DFT results

vacuum-separated HfO2 (111) slab containing 5 cation planes and constructed from the non-centrosymmetric orthorhombic structure (space group Pca2_1), c as the polar axis, 2 surface oxygen exchanged one-for-one for NH on each side per 45 Å² cell
functional: r²SCAN+rVV10
remark: not checked against measurements
average metal–oxygen bond distance for O bonded to 4 cations at the positively poled surface: 2.18 Å
average Bader charge of O_4c on the P+ surface: -1.35 e

a free-standing (001) film of 6 cation layers cut from monoclinic (P21/c) ZrO2, with 2 HCl taken up on each face per 27 Å² cell
functional: r²SCAN+rVV10
remark: not checked against measurements
mean surface M–(μ_4-O) bond distance: 2.23 Å
average Bader charge on surface O atoms bonded to 4 cations: -1.36 e
average metal–OH bond length of surface μ_2-OH: 2.08 Å
average net charge from Bader analysis of surface OH attached to 2 metal centers: -0.65 e